Computed values

When the gas-phase dissociative electron attachment e⁻ + TiCl3(hfac) → TiCl3 + hfac⁻ (hfac: hexafluoroacetylacetonato) is calculated with B2GP-PLYP-D3(BJ)//ωB97X-D3(BJ) (remark: not checked against measurements), the thermochemical reaction threshold ΔE(0 K) is -0.04 eV. When NbN (space group Fm-3m, No. 225) (relaxed [111] tensile loading at a fixed hydrostatic pressure of 4 GPa, with the pressurized crystal as the stress and strain reference) is calculated with r²SCAN (remark: in r2SCAN the structure is unstable, or nearly so, even before it's strained), the enthalpy per atom at 60% tensile strain relative to zero strain is 2173.0 meV/atom. When an O atom (bonded to 1 In and 3 Zn at 1.99 to 2.21 Å) in amorphous In-Ga-Zn oxide (In:Ga:Zn = 1:1:4) (defect-free, quenched sample 6) is calculated with r²SCAN (remark: such values missed their lab check; a learned potential made the glass), the C_Q (e²qQ/h) of ¹⁷O is -2.73 MHz and the asymmetry parameter of the nuclear quadrupole interaction is 0.65. We ran B2GP-PLYP-D3(BJ)//ωB97X-D3(BJ) on the gas-phase dissociative ionization e⁻ + MgCp(vinyl) → Mg(vinyl)⁺ + Cp + 2 e⁻ (remark: not checked against measurements) and found that its thermochemical reaction threshold ΔE(0 K) is 10.33 eV. We ran G0W0@ωB97X-D3(BJ)//ωB97X-D3(BJ) on gaseous Cu(nacnac)(PF3) (name: (N,N'-dimethyl-2,4-pentanediiminato)(trifluorophosphine)copper) (remark: not checked against measurements) and found that its ionization energy of occupied level 31, counted from the highest, degenerate levels grouped is 22.6 eV, its ionization energy of occupied level 32, counted from the highest, degenerate levels grouped is 23.5 eV, its ionization energy of occupied level 33, counted from the highest, degenerate levels grouped is 24.1 eV, its ionization energy of occupied level 34, counted from the highest, degenerate levels grouped is 27.7 eV, its ionization energy of occupied level 35, counted from the highest, degenerate levels grouped is 38.3 eV and its ionization energy of occupied level 36, counted from the highest, degenerate levels grouped is 39.8 eV. When H_i in the interfacial region of Si3N4 on Si(111) (z = 0.8 Å into a-Si3N4 (z = 0 at interface 2), nearest bonded atoms 1 N at q = +1 and 1 Si at q = -1) is calculated with HSE (remark: one site in one model), the net magnetic moment (spin only) in charge state -1 is 0.00 μB, the minimum bond length at the H atom (H–Si bond), charge state -1 is 1.522 Å and the atomic charge of H in the intrinsic atomic orbital basis, charge state -1 is -0.20 e. When an O atom (bonded to 1 In and 2 Ga; 2.71 Å from the defect) at interstitial H (charge -1; as H on metal; nearest metals In at 1.8 Å, Ga at 2.2 Å, Ga at 2.5 Å, Ga at 2.7 Å and In at 2.8 Å) in amorphous 1:4:1 indium-gallium-zinc oxide is calculated with r²SCAN (remark: not checked against measurements; a learned potential made the glass; usually not the lowest form at this charge; includes a lasting rearrangement of the glass; without the cell's charged background, about 0.2 eV higher per unit of positive charge; with the core hole its sign may differ), the O 1s binding energy shift in the initial-state approximation, relative to the O mean in the pristine film is -0.15 eV and the initial-state O 1s core-level binding energy shift relative to the same atom in the defect-free structure is -0.07 eV. We ran r2SCAN on r2SCAN+rVV10 geometries on the reaction Sn-O + NH3 → Sn-NH2 + H-O of one molecule with one Sn-O bond in a-ZnSnO3 (one site chosen for a low-lying TS, bond length 1.96 Å, attacked Sn neighbors: 5 O, leaving O neighbors: 1 Sn + 2 Zn, angles to the bond: 110°, 112°) (remark: barely checked against measurements; a learned potential made the glass; other bonds change too; probably about 0.2 eV too low, to judge by coupled cluster on molecules; the search is unsure in glasses with a metal; the attacked bond doesn't fully break; includes a lasting rearrangement of the glass; a higher saddle may lie on the way) and found that its saddle-point energy (isolated molecule + pristine glass taken as zero) is 1.36 eV. We ran HISS on the (H_i–As_C) defect complex in diamond (C) (spin state with total moment 0 μB for defect charge +2 and 1 μB for defect charge +1) (remark: the pair isn't bound at some charges; such values missed their lab check) and found that its FWHM at 0 K of the luminescence from electron capture by a centre of charge +2 is 1.16 eV and its emission linewidth at 0 K for hole capture by the +1 charge state is 0.25 eV. We ran ωB97M-V/SMD//B3LYP-D4 on the SiH3-SiH3/NH2O⁻ etch reaction (silicon cluster model, Si-Si bond breaking, aqueous) (3 additional explicit water molecules, 1 M etchant, associative mechanism) (remark: this method missed its lab check; the vibrations don't confirm a saddle) and found that its electronic energy of the second transition state relative to the separated reactants (Si-O forms and Si-Si breaks) is -4.9 kJ/mol. When polar Pca2₁ Hf0.5Zr0.5O2 with cation-site fractions of 6.25% Y and 6.25% Ta ((001) film with ε_xx = ε_yy = -2% in the film plane, one Hf14Zr14Y2Ta2O64 SQS supercell, homogeneous reversal via space group Pbcm, O atoms traversing the cation planes) is calculated with r2SCAN+rVV10 (remark: not checked against measurements), the ferroelectric switching barrier is 126.9 meV per formula unit, the ΔE between final and initial polarization states, E_final − E_initial, with dopants kept on their original sites is -0.1 meV per formula unit and the switched charge density along c divided by two (P_s) is 66.1 μC/cm2. We ran r2SCAN ΔSCF on the (Si_Hf–Si_Hf) defect complex in hafnon (HfSiO4) (charge -2, atom: O with 2 Si at 1.59 to 1.62 Å, 1.6 Å from the defect) (remark: such values missed their lab check) and found that its O 1s BE shift vs. pristine crystal is -0.40 eV, its initial-state contribution to the O 1s core-level shift relative to the perfect crystal is -0.79 eV and its screening contribution to the O 1s binding-energy shift with respect to the pristine crystal is 0.39 eV.